* rhombohedral Hf₂ZnN (R-3m, no. 166): r2SCAN ρ 11.85 g/cm3, ⟨dNN⟩ 2.391 Å, a-axis lattice constant 3.206 Å, c-axis length 20.62 Å, mean Hf–neighbor distance (3 nearest neighbors) 2.233 Å
* hexagonal SrLiP (P-6m2, no. 187): HSE12 G_Hill 32.83 GPa, isotropic Young's modulus in the Voigt–Reuss–Hill (VRH) scheme 79.65 GPa, C11 108.0 GPa, C12 27.16 GPa, C13 10.15 GPa, C33 106.6 GPa
* In2H2SeS (P-1), 2 + 2 superlattice: HSE06+D3 calculated band-gap energy 2.3 eV
* monoclinic Zn₂Cd₂SSeTe₂ (C2, no. 5), m/n superlattice, m = 1, n = 1: Stillinger-Weber (force field) G_Hill 29.26 GPa, isotropic Young's modulus in the Voigt–Reuss–Hill (VRH) scheme 75.91 GPa, ω_max(Γ) of the simulation cell 408.0 cm⁻¹, Voigt-Reuss-Hill Poisson ratio ν_VRH 0.297, speed of sound (longitudinal, polycrystalline) 4.293 km/s, isotropic aggregate VS 2.307 km/s